DFT-LDA gives the (101) surface of Fe2B [I4/mcm] (6.4 Å film) a net spin moment of 1.41 Bohr magnetons per atom. DFT-LDA gives a (11-20)-oriented surface of RuCo [R-3m] (6.4 Å film) a net spin moment of 0.61 Bohr magnetons per atom. DFT (PBEsol) predicts that a (110) surface slab of CoFe (about 10 Å thick, with Ru for the outermost Co) has a net spin moment of 1.96 Bohr magnetons per atom. DFT (PBEsol) predicts that a (100)-oriented surface of PdCo [Pmmn] (5.3 Å film) has a net spin moment of 1.13 Bohr magnetons per atom. DFT (PBE) gives a (11-20)-oriented surface of InTi [P-6m2] (9.3 Å film) a net spin moment of 0.04 Bohr magnetons per atom. DFT (PBE) predicts that a (001) film of HfNi4As2 (about 8 Å thick (on the ordered crystal's own axes), with Fe for the outermost Ni) has a net spin moment of 0.81 Bohr magnetons per atom. DFT (r2SCAN) gives a (100)-oriented surface of GaMnNi2 [I4/mmm] (7.5 Å film) a net spin moment of 1.20 Bohr magnetons per atom. revPBE gives Ni2Pt3CoFe2 [R3m] a net spin moment of 1.20 Bohr magnetons per atom. DFT (PBEsol) predicts that a (0001)-oriented surface of Ni2Co [P-3m1] (18.0 Å film) has a net spin moment of 1.02 Bohr magnetons per atom. DFT-LDA predicts that a (001)-oriented surface of CoFe4 [I4/mmm] (21.1 Å film) has a net spin moment of 2.28 Bohr magnetons per atom. DFT (PBEsol) gives a (11-20)-oriented surface of CuCo [P-6m2] (4.9 Å film) a net spin moment of 0.85 Bohr magnetons per atom. vdW-DF-C09 predicts that Cu4AgCo2 [C2/m] has a net spin moment of 0.46 Bohr magnetons per atom. DFT (PBE) gives the (100) surface of YFe2B2 [I4/mmm] (7.2 Å film) a net spin moment of 0.55 Bohr magnetons per atom. DFT (PBEsol) gives the (110) surface of NiCu [Pm-3m] (5.9 Å film) (remark: doubtful) a net spin moment of 0.00 Bohr magnetons per atom. DFT-LDA predicts that Nb3VO8 [Immm] has a net spin moment of 0.18 Bohr magnetons per atom. DFT (PBEsol) predicts that a (001)-oriented surface of Co2Fe [Cmcm] (6.1 Å film) has a net spin moment of 1.97 Bohr magnetons per atom. SCAN predicts that calcite-type TiBO3 has a net spin moment of 0.20 Bohr magnetons per atom. DFT (PBE) predicts that a (110)-oriented surface of Ni2CoFeB2 [Fmm2] (5.4 Å film) has a net spin moment of 0.66 Bohr magnetons per atom. DFT (PBE) predicts that the (110) surface of FeCoMnNi [P4mm] (4.1 Å film) has a net spin moment of 2.25 Bohr magnetons per atom. DFT (PBEsol) predicts that a (100)-oriented surface of AuCeSb2 [P4/nmm] (4.4 Å film) has a net spin moment of 0.25 Bohr magnetons per atom. DFT (PBEsol) gives a (111)-oriented surface of Fe [Fm-3m] (3.9 Å film) (remark: doubtful) a net spin moment of 0.46 Bohr magnetons per atom. DFT (PBE) predicts that PdCo2Fe3 [Cmmm] has a net spin moment of 2.09 Bohr magnetons per atom. PW91 predicts that H4FeMnO4 [P2/m] (remark: not the ground state) has a net spin moment of 0.90 Bohr magnetons per atom. HSEsol gives the (010) surface of HfVO4 [Cmmm] (9.9 Å film) a net spin moment of 0.17 Bohr magnetons per atom.